## Co4GeSi3 in P21, +1.5% axial strain in the [001] direction
PBEsol results
calculated band gap: 0.00 eV

## Zn2SSe in P3m1
r2SCAN results
calculated band gap: 2.11 eV